DFT results

HSE06@PBE predicts that the (101̄0) surface of AlN (film thickness 8.1 Å) has a computed direct band gap of 3.848 eV. In the lab, bulk AlN (wurtzite, P63mc) shows a band gap of 6.0 eV (300 K).

EAM (force field) predicts that the (100) surface of Ni₂Cu₅ (#12) (film thickness 12.4 Å) has a specific surface energy of 2.44 J m-2.